[HSEsol] In3CuSr [I4mm]: theoretical bandgap energy = 0.0 eV
[vdW-DF-C09] ZnCl2, sheet: electron affinity = 3.0 eV
[r2SCAN] Mo6HfP4 [P-6m2], at 1.5 GPa: lattice constant a = 7.571 Å, c = 3.246 Å, mass density = 9.050 g cm⁻³, nearest-neighbor distance averaged over all atoms = 2.486 Å, shortest bond length from Mo to its first coordination sphere = 2.423 Å, maximum first-shell bond length around molybdenum = 2.893 Å
[r2SCAN] MnCd3S3Se [Amm2]: E_f = -0.8 eV per atom